First-principles data

Calculations on a random alloy of Si0.245Ge0.755 [Fd-3m] with HSE06 hybrid DFT yield a calculated VBM–CBM gap of 1.05 eV.

With r²SCAN+rVV10, we obtain for Sb2Sr [P21/m, no. 11] a calculated VBM–CBM gap of 0.00 eV.

Calculations on a configurationally random alloy of (Al0.75Y0.25)2O3 [R-3c, no. 167] with HSE06 hybrid DFT (remark: The cell didn't keep the structure that is given, since its atoms moved up to 1.3 Å from their sites, so its values are those of a distorted form) yield a calculated VBM–CBM gap of 6.11 eV.

With HSE06 hybrid DFT, we obtain for a configurationally random alloy of Sn0.119Ge0.881O2 [P42/mnm, no. 136] a calculated VBM–CBM gap of 3.51 eV.

Calculations on a random alloy of Sn0.875Mn0.125S [Pnma] with HSE06 hybrid DFT yield a calculated VBM–CBM gap of 1.31 eV.

With HSE06 hybrid DFT, we obtain for a configurationally random alloy of ZnCdTe (Zn content 75%) [P63mc, no. 186] a calculated VBM–CBM gap of 2.10 eV.

Calculations on a randomly mixed alloy of Ca0.631Ba0.369O [Fm-3m] with HSE06 hybrid DFT yield a calculated VBM–CBM gap of 4.13 eV.

With r²SCAN+rVV10, we obtain for Br3Cd2I [C2/m, no. 12] a calculated VBM–CBM gap of 2.85 eV.